Calculated properties

Q: What does r2SCAN+rVV10 give for W replacing Sn (WSn) in Sr₂SnO₄ (strontium tin oxide) (No. 138) (1 in 4)?
A: The ΔE_sub is 0.35 eV.

Q: What does HSE06 give for EuAl₂Ge₂ (europium aluminum germanide) (No. 164)?
A: The mean density of states in a window of roughly ±0.4 eV centred on EF is 0.113 states/eV per atom, the spin polarisation near the Fermi level is 44.73 % and the largest local spin magnetic moment μ_spin is 6.925 μB.

Task: estimate the HSE06 result for the (100) surface plane of Ca₂CuFeO₃Se (No. 129) (3.8 Å film).
Answer: E_vac − EF 3.67 eV

Q: What does r2SCAN give for As replacing N (AsN) in La₆Sn₂NO (No. 225) (1 in 4)?
A: The mean density of states in a window of roughly ±0.4 eV centred on EF is 0.785 states/eV per atom.

Q: What does SevenNet-l3i5 (machine-learned potential) give for the (001) surface plane of Ca₂BiF (calcium bismuth fluoride) (No. 14) (10.3 Å film)?
A: The surface energy per unit area is 0.22 J m⁻².

Task: estimate the HSE06 result for the (101) surface of VRh (P4/mmm) (6.5 Å film).
Answer: theoretical band gap Eg 0.00 eV

Q: What does PET-MAD-S 1.6 (machine-learned potential) give for SnGeSiC₇ (No. 8)?
A: The ΔHf is 0.73 eV/atom.

Q: What does PBEsol give for the Ti-Ta-Nb-Ir compound TiTaNbIr (No. 216)?
A: The theoretical band gap Eg is 0.00 eV.

Q: What does HSE06 give for the (112̄0) surface plane of BeZn₂SeTe₂ (No. 156) (6.1 Å film)?
A: The theoretical band gap Eg is 2.52 eV.

Task: estimate the PBEsol+DMFT result for the Fe-Ni compound Fe₇Ni (No. 123).
Answer: largest long-lived d-shell local moment in the paramagnetic state 1.816 μB and largest instantaneous d-electron local moment 2.365 μB

Task: estimate the r2SCAN result for Hf₂Zr₂V₃Fe₃W₂ (No. 160).
Answer: mean density of states in a window of roughly ±0.4 eV centred on EF 0.978 states/eV per atom, spin polarisation near the Fermi level 15.18 %, largest local spin magnetic moment μ_spin 2.411 μB and excess enthalpy over a mechanical mixture of R3̄m Zr₄V₃Fe₃W₂ and R3̄m Hf₄V₃Fe₃W₂ 0.823 meV atom⁻¹

Task: estimate the r2SCAN+D3(BJ) result for a sheet of InGa₃Se₃S (No. 6) (1 layer).
Answer: average electron effective mass 0.22 m0

Q: What does PBEsol give for Al replacing Zn (AlZn) (site 1 of 3) in MgZn₅O₆ (magnesium zinc oxide) (No. 115) (1 in 20)?
A: The theoretical largest energy gap near the Fermi level is 0.789 eV and the theoretical energy gap between occupied and unoccupied states is 0.000 eV.

Task: estimate the HSE06 result for the (010) surface plane of PbBiO₂F (No. 11) (7.7 Å film).
Answer: theoretical band gap Eg 4.00 eV

Q: What does PBEsol give for Pd3Ni7 (C2/m)?
A: The V/N is 11.8 Å^3/atom.

Task: estimate the HSE12s result for the Hf-Pd-Ni-Al compound HfPdNiAl (No. 186).
Answer: mean density of states in a window of roughly ±0.4 eV centred on EF 0.437 states/eV per atom